Simulation summary

## monoclinic HfO2 (space group P2_1/c), Rh_i, charge +2, spin 1/2, about Ci symmetry, nucleus: O with 3 Hf at 2.04 to 2.12 Å, 4.99 Å from the atom with the most spin, mean of 2 alike
PBEsol on HSE06 geometries results
isotropic ¹⁷O HFCC: -1.17 MHz
anisotropic part b of the ¹⁷O hyperfine interaction (A∥ = a_iso + 2b): -1.12 MHz
quadrupolar coupling constant χ of oxygen-17: -0.59 MHz
N↑ − N↓ in the atom's Voronoi cell: 0.007 electrons

## reaction Ir(CH2CHCHCH2)(Cp)* → Ir(cyclo[CCHCHCHCH])(CH2CHCHCH2)* + H* on Ir(211) precovered with 1.6 (Cp) per nm², 1.82 nm² of surface per periodic cell
optB88-vdW//rev-vdW-DF2 results
remark: the same calculation in rev-vdW-DF2 missed its lab check on clean surfaces' barriers; the barrier may be too high, as the path starts above the reactants' lowest state
activation energy (E_a) relative to the adsorbed reactant state: 1.11 eV
transition-state energy relative to the gas-phase reactant: -2.74 eV
difference in gas-referenced transition-state energy between the covered and clean surfaces (covered − clean): 1.20 eV

## oxygen vacancy with N added, close to the interface between Al2O3 and Ga-terminated GaAs(001), 0.1 Å into the amorphous Al2O3 from interface 1, the upper cation-terminated (001) face of GaAs against Al2O3
TASK results
remark: one site in one model; the same calculation in HSE06 missed its lab check
0/-1 CTL relative to the GaAs VBM: 0.00 eV

## H diffusion along the Σ5(210)[001] symmetric tilt GB in bcc Nb
r²SCAN results
remark: this method missed its lab check
activation enthalpy of diffusion in the [001] direction, including any defect formation enthalpy: 0.19 eV
activation enthalpy of diffusion in the [1-20] direction, including any defect formation enthalpy: 0.27 eV
activation energy in the easiest direction minus the bulk value: 0.04 eV
activation energy of the triple product sδD_gb minus that of bulk diffusion (easiest direction): 0.01 eV